DFT results

amorphous HfO2 between TiN(001) electrodes with 5.2 more O per nm², Ti atom (bonded to 5 N at 2.00 to 2.15 Å and 1 C at 2.15 Å; bonded to the added C; in the electrode's outer plane) at C on O's site (in the electrode's outer plane) in a stack by r2SCAN ΔSCF (remark: atoms' shifts narrowly missed their lab check; one small model of the interface; the stack has a lower, rebuilt form; includes a wider rearrangement of the stack; atoms move off their sites) -> Ti 2p binding energy shift with respect to the same atom without the defect -0.43 eV
anatase (titanium(IV) oxide), Mg_Ti-F_O associate, charge -1, atom: Ti with 5 O at 1.83 to 2.03 Å and 1 F at 2.07 Å, 2.1 Å from the defect by HSE06 ΔSCF on r2SCAN geometries (remark: such values missed their lab check, which had only other elements) -> change in titanium 2p binding energy from its perfect-crystal value -0.14 eV